First-principles data

1. RhCoCa3O6 (C2/c, no. 15): r2SCAN+U density 4.81 g/cm^3, energy relative to competing phases 20 meV/atom
2. ZnCd2S3 (Imm2, no. 44), Ag replacing Cd: r2SCAN, against HSE06's band edges acceptor charge transition level referenced to the VBM 0.84 eV, depth of the deepest CTL from the closest band edge 0.84 eV
3. AuRu16Si15 (100) surface (Fm-3m, no. 225): DFT (r2SCAN) surface energy γ 1.87 J/m^2
4. wurtzite boron phosphide: the study of doping limits (r2SCAN, against HSE06's band edges) n-type pinning energy below the CBM -0.83 eV, p-type doping limit relative to the valence band maximum -1.19 eV
5. CdSe2O5 (C2/c, no. 15): DFT (r2SCAN) bulk modulus B_0 37 GPa
6. monoclinic strontium chromate: hybrid DFT (HSE06) HSE06 conduction-band complexity factor 3.4, HSE06 electron effective mass along the lightest direction 6.95 mₑ, effective mass m* of electrons along the axis of largest mass from the HSE06 hybrid functional 14.1 mₑ, smallest HSE06 direct gap between the first and second conduction bands near the band edge 0.00 eV, assured electron complexity factor (HSE06) 3.4, assured electron DOS mass m_de calculated with the HSE06 hybrid functional 13.11 mₑ
7. Hg2Ag (I4/mcm, no. 140): DFT (PBEsol) formation energy per atom 0.03 eV/atom
8. Al2Pd5Ce (I4/mmm, no. 139): DFT (r2SCAN) bulk modulus B_0 136 GPa
9. L21 GaNi2Sc: DFT (r2SCAN) density 7.18 g/cm^3, energy relative to competing phases 26 meV/atom, cohesive energy 4.60 eV/atom, DOS(E_F) 0.57 per eV per atom
10. strontium gallate (100) surface (P21/c, no. 14): DFT (r2SCAN) E_vac − E_VBM 5.42 eV
11. Sn2AuNi (P-3m1, no. 164): DFT (r2SCAN) formation energy per atom -0.20 eV/atom
12. Al2Mg4La (041) surface (Cmmm, no. 65): DFT (r2SCAN) surface energy γ 0.94 J/m^2